DFT results

According to r2SCAN+rVV10, an otherwise bare (001) surface of tetragonal β-Mo2N-type W2N with adsorbed SiH2Cl2 (coverage 0.68 per nm², reacted: split into SiCl (on W), 2 × H (on W) and Cl (on W), 2 Si-H and 1 Si-Cl bonds opened) (remark: this method missed its lab check; the surface is metastable, as it has a lower form; other products may be lower) has a reactive adsorption energy from the gas (negative if exothermic) of -4.77 eV.

At the DFT-r2SCAN level, the point defect Si_i in Zn4SeS3 (P-43m, #215) (alloy with ordered site occupancies) (remark: the guest may have taken a host atom's site) shows a net atomic charge of Si from Bader analysis, defect charge state +4 of 2.59 e.